When YAuO3 (P2_1/m) (300 K) is calculated with DFT (r2SCAN), the frequency at which the normalised accumulated lattice thermal conductivity reaches 50% is 70 cm-1 and the frequency at which the normalised accumulated lattice thermal conductivity reaches 90% is 183 cm-1.

When LaCuSeS (P2_1/c) is calculated with DFT (r2SCAN), the wavenumber of the highest-lying longitudinal polar phonon is 302 cm-1.

When valence-band holes in BaSrBiSbO6 (R3) is calculated with r2SCAN+SOC, the S (900 K, doping 1e+18 cm⁻³) is 753 μV/K, the S (900 K, doping 1e+19 cm⁻³) is 555 μV/K, the S (900 K, doping 1e+20 cm⁻³) is 356 μV/K and the S (900 K, doping 1e+21 cm⁻³) is 156 μV/K.

When Al(SeO4)F (C2/c) is calculated with DFT (r2SCAN), the ε_∞ is 2.64, the ionic dielectric constant is 3.51, the n is 1.62, the refractive index anisotropy (Δn) is 0.056, the below-gap reflectance is 0.057 and the optical polarizability is 7.08 Å³ per formula unit.

We ran r2SCAN+rVV10 on GaSCl (Pmn21) and found that its Ga a-axis RMS displacement at 298 K is 0.099 Å, its Ga rms displacement from equilibrium along b, ⟨u_b²⟩^(1/2), at 298 K is 0.124 Å, its rms vibrational amplitude of gallium in the c direction at 298 K is 0.106 Å, its S a-axis RMS displacement at 298 K is 0.095 Å, its S rms displacement from equilibrium along b, ⟨u_b²⟩^(1/2), at 298 K is 0.122 Å and its rms vibrational amplitude of sulfur in the c direction at 298 K is 0.104 Å.

We ran r2SCAN+rVV10 on Ba2CaAl2P4 (C2/m) (300 K) and found that its κ_L is 3.8 W/(m K), its isotopically pure lattice thermal conductivity is 3.9 W/(m K), its phonon thermal conductivity κ_ph in grains of size 100 nm is 2.6 W/(m K), its phononic thermal diffusivity is 2.5 mm²/s, its volumetric heat capacity at constant volume is 1.51 MJ/(m³ K) and its anharmonic phonon linewidth as a percentage of phonon frequency (weighted by heat capacity) is 1.3.

When Bi2Fe2O7 (Fd-3m) is calculated with r2SCAN+U, the formation energy is -1.29 eV atom⁻¹.

We ran DFT (r2SCAN) on La2Pd2O7 (Fd-3m) and found that its ε_∞ is 8.70, its ionic dielectric constant is 10.4, its n is 2.95, its refractive index anisotropy (Δn) is 0.000, its below-gap reflectance is 0.244 and its optical polarizability is 24.9 Å³ per formula unit.

We ran DFT (r2SCAN) on ThFe4P12 (Im-3) (300 K) and found that its κ_L is 18 W/(m K), its isotopically pure lattice thermal conductivity is 20 W/(m K), its phonon thermal conductivity κ_ph in grains of size 100 nm is 12 W/(m K), its phononic thermal diffusivity is 7.4 mm²/s, its volumetric heat capacity at constant volume is 2.46 MJ/(m³ K) and its anharmonic phonon linewidth as a percentage of phonon frequency (weighted by heat capacity) is 0.29.

When MnAlF5 (Cmcm) is calculated with r2SCAN+U (remark: without LO-TO splitting), the maximum zone-center phonon frequency (no LO-TO splitting) is 733 cm-1.

When CaLa4Si3O13 (P6_3) is calculated with DFT (r2SCAN) (remark: signs depend on the cell's orientation), the ionic part of the EO coefficient r33 is 1.05 pm/V, the ionic part of the EO coefficient r13 is -0.83 pm/V, the ionic part of the EO coefficient r41 is -0.56 pm/V and the ionic part of the EO coefficient r51 is 0.03 pm/V.

We ran DFT (r2SCAN) on Ti3PdAu (I4mm) and found that its volume is 16.6 A^3/atom.